Computed values

According to RPBE//r2SCAN+rVV10, the reaction N(surface) + 3/2 F2(g) → 3 F(surface) + 1/2 N2(g) on GaN(0001), with three F for every four top Ga atoms, after replacing 5.7 N per nm² by 3 F each (surface area of 1.05 nm² per cell) (remark: not checked against measurements; a rebuilt layer, which a real surface needn't reach; the polar slab has an unscreened field) has a mean reaction energy between zero coverage and this coverage of -8.83 eV. According to PW6B95-D3(BJ)//ωB97X-D3(BJ) (ωB97X-V for some structures), the reactant complex of the gas-phase ligand exchange WH3(O)F + AlH3 → WH4(O) + AlH2F (singlet) (remark: not checked against measurements) has an enthalpy relative to the separated reactants at 298 K of -134.3 kJ mol⁻¹. At the optB86b-vdW on r2SCAN geometries level, Al on Si's site in NiSi2 (Fm-3m) (remark: not checked against measurements) shows a solution energy of Al relative to bulk Al and bulk Si of -0.79 eV. According to DD-RSH-CAM, Ga on Cd's site in zinc-blende CdTe (F-43m) (remark: a lower state may be missing; a charge may not be stable; a further charge may be stable; this method missed its lab check) has a highest stable charge state of 1 e and a q<sub>min</sub> (lowest stable charge state) of -1 e. At the RPBE//rev-vdW-DF2 level, the reaction Hf(N(CH3)2)2(NH3)(Cp)* → Hf(N(CH3)2)2(Cp)* + NH3* on Hf/N-terminated HfN(100) (remark: the top lies below the separated reactants or products) shows an activation barrier relative to the adsorbed reactant of -0.03 eV. At the optB88-vdW//rev-vdW-DF2 level, Ni(iPr-amd)2 adsorbed on Ni/Si-terminated NiSi(010) (axes b < a < c) (iPr-amd: N,N'-diisopropylacetamidinate) (remark: the same calculation in rev-vdW-DF2 missed its lab check; the surface itself rearranges) shows a chemisorption or physisorption energy (negative if bound) of -3.80 eV and an energy of formation from Ni(s), CH<sub>4</sub>(g), NH<sub>3</sub>(g) and H<sub>2</sub>(g) of 10.87 eV. According to r2SCAN+rVV10 with HSE06 band edges, a substitutional potassium impurity at the molybdenum site in rhombohedral molybdenum disulfide has a (-/2-) double acceptor level above the valence band of 0.83 eV and a (-/2-) double acceptor level below the conduction band of 0.60 eV. At the HISS level, a native aluminum interstitial in 2H-aluminum nitride (μ<sub>tot</sub>(q = +2) = 1 μB, μ<sub>tot</sub>(q = +1) = 0 μB) (remark: one charge is never the lowest (negative U); such values missed their lab check) shows a photoluminescence linewidth at 0 K for recombination of a conduction-band electron with the defect in charge state +2 of 0.46 eV and an emission bandwidth at 0 K for hole capture by a center of charge +1 of 0.51 eV. According to ωB97X-D3(BJ), the transition state of the gas-phase ligand exchange Mo(CH2CHCH2)4 + SiH2Cl2 → Mo(CH2CHCH2)3Cl + SiH2ClCH2CHCH2 (singlet path) has a d(Si–C) of the forming bond of 1.92 Å and a Mayer bond order of the developing silicon–carbon bond of 0.94. At the r2SCAN meta-GGA level, S at the Σ5 (310)[001] symmetric tilt grain boundary in bcc W (one solute atom per 0.79 nm²) (remark: not checked against measurements) shows a surface segregation energy from a substitutional site in bulk W, solute at its most stable site on either fracture surface (negative if bound) of -6.22 eV. According to optB88-vdW//rev-vdW-DF2, the reaction AlH(dmap)* → Al(dmap)* + H* on Al/Cu-terminated θ-CuAl2(101) (dmap: 1-dimethylamino-2-propoxide) (remark: this method puts whole depositions too far uphill) has a reaction energy with each species adsorbed separately of 0.01 eV. According to r2SCAN on HSE06 geometries, the complex formed by a substitutional titanium impurity at the silicon site and a native carbon interstitial in 4H-silicon carbide (P6<sub>3</sub>mc) (4H polytype, charge +1, spin 1/2, on the quasi-cubic site of Si, about Cs symmetry, nucleus: Ti with 6 C at 1.98 to 2.59 Å, part of the defect, 2.31 Å from the atom with the most spin) (remark: not checked against measurements; this charge is never the stable one) has an e²qQ/h of ⁴⁷Ti of 53.7 MHz.